{"compound": "10-nm-thick Sr-doped Ga20In16N36", "method": "drift-diffusion with HSE06 capture coefficients and radiative matrix elements, and fixed Auger coefficients", "η_IQE at 1000 A cm⁻² [%]": 43.9}
{"compound": "NaCa5TaO8", "space_group": "#71", "method": "r2SCAN", "ΔHf [eV per atom]": -3.1}
{"compound": "inverse spinel Mg2SnO4", "space_group": "Imma", "measured": "Mg2SnO4 (Fd-3m): density = 4.74 g/cm³", "method": "r2SCAN+rVV10", "ρ_calc [g/cm3]": 4.79, "ΔE vs. competing phases [meV/atom]": 10, "cohesive energy per atom [eV per atom]": 5.20}
{"compound": "Sm3Ni2RuAl3", "space_group": "#189", "system": "(11-20) surface, spin-restricted", "method": "r2SCAN", "surface energy per unit area [J m-2]": 1.3}
{"compound": "Ba2PdAu", "space_group": "P21/m", "system": "(001) surface", "method": "r2SCAN", "surface energy per unit area [J m-2]": 0.5}
{"compound": "Fe Σ5(310) STGB with B–Zr co-segregation", "method": "VASP (PBEsol)", "GB energy [J m-2]": -0.899, "grain boundary segregation energy [eV per solute]": -1.94, "grain-boundary expansion eGB [Å]": 1.04}
{"compound": "Sr2PdO3", "space_group": "#71", "method": "r2SCAN+rVV10", "net magnetization [μB per atom]": 0.0}
{"compound": "ScInF6", "space_group": "#13", "method": "r2SCAN", "ρ_calc [g/cm3]": 3.75, "ΔE vs. competing phases [meV/atom]": 2, "cohesive energy per atom [eV per atom]": 4.99}
{"compound": "TlLaTeSe", "space_group": "P3m1", "method": "HSE06", "computed minimum direct band gap [eV]": 2.13}
{"compound": "Sc4O4SeS", "space_group": "#59", "method": "r2SCAN+rVV10", "computed energy band gap [eV]": 1.9}
{"compound": "YBiO4", "space_group": "#15", "method": "r2SCAN+rVV10", "cell volume per atom [Å³/atom]": 13}
{"compound": "KZnSb", "space_group": "#187", "system": "gap: HSE06, wavelength: 589, thickness: 500", "method": "PBE with spin-orbit coupling, by independent particles and with the shift to HSE06's gap, at long wavelengths", "zero-frequency IPA refractive index n(0) including spin–orbit interaction": 3.09, "static birefringence Δn (IPA, with SOC)": 1.211}
{"compound": "crystal of CuInSe2 grown at anion share 1, copper share 1 and a temperature of 850 °C, with magnesium doping of 10^19 per cm³", "method": "Our DFT code (r2SCAN)", "EA − EV [eV]": 0.0386}
{"compound": "YGaSe2", "space_group": "#166", "method": "r2SCAN+rVV10", "net magnetization [μB per atom]": 0.0}
{"compound": "Nb Σ3(111) grain boundary with two B atoms", "method": "PBE", "grain boundary segregation energy [eV per solute]": -1.43, "embrittling potency [eV per solute]": -0.645, "segregation energy of the least strongly bound solute atom [eV]": -1.44, "grain-boundary expansion eGB [Å]": 0.466}
{"compound": "SiC: 4H-SiC with 1 Al and 2 C added, and 2 Si removed, in charge state −1, structure 0f422b", "method": "Our DFT code (PBEsol)", "relative energy (starting structure = 0) [eV]": -4.18}